First-principles data

Formula; Symmetry; System; Functional; Electronic DOS in a window of about ±0.4 eV centered on the Fermi energy [states/eV per atom]
WNbSi3C5; P3m1; N-for-C substitution (site 4 of 5), substitution level 1/20; r2SCAN; 0.301